vacancy-compensated Sr-doped Pca2₁ ZrO2, Sr on 3.12% of cation sites and vacancies on 1.56% of O sites ((111) film, in-plane biaxial strain +3%, a single quasi-random Zr31SrO63 configuration) was studied in r2SCAN+rVV10, where its average Bader charge of Sr equals 1.60 e, its average Bader charge of Zr equals 2.69 e and its average Bader charge of O equals -1.35 e.